When triclinic LiPuO2(AsO4) in P-1 is calculated with DFT-r2SCAN, the average volume per atom is 14.2 Å3/atom.

We ran r2SCAN+rVV10 on monoclinic Fe2TaS3 in P2_1/m and found that its average volume per atom is 18.1 Å3/atom.